First-principles data

TcCl₂F₅ in No. 2 / r²SCAN+rVV10 shifted to the HSE06 gap / theoretical onset above band gap: 0.01 eV / onset of direct absorption at 10 per μm: 1.06 eV / direct absorption at 589 nm: 4.3 per μm / efficiency of an ideal solar cell 0.5 μm thick by direct absorption: 18.4 %
ordered Na₃Sb₀.₅P₀.₅ in No. 187 / r²SCAN+rVV10 shifted to the HSE06 gap / theoretical onset above band gap: 0.17 eV / onset of direct absorption at 10 per μm: 2.28 eV / direct absorption at 589 nm: 7.3 per μm / efficiency of an ideal solar cell 0.5 μm thick by direct absorption: 24.9 %
AuCsP₂S₇ in No. 15 / r²SCAN+rVV10 shifted to the HSE06 gap / theoretical onset above band gap: 0.12 eV / onset of direct absorption at 10 per μm: 2.76 eV / direct absorption at 589 nm: 0.00 per μm / efficiency of an ideal solar cell 0.5 μm thick by direct absorption: 11.4 %
RbNa6BiO6 in R-3m / r²SCAN shifted to the HSE06 gap / theoretical onset above band gap: 0.45 eV / onset of direct absorption at 10 per μm: 3.56 eV / direct absorption at 589 nm: 0.00 per μm / efficiency of an ideal solar cell 0.5 μm thick by direct absorption: 3.1 %